Computed values

At the hybrid DFT (HSE06) level, GaAlPAs (P3m1) ((0001)-plane biaxial strain: +1.5%) shows an average electron effective mass of 0.13 m_e.